r2SCAN+rVV10 run on In2Y6O [Fm-3m] finished: heat of formation = -1.01 eV per atom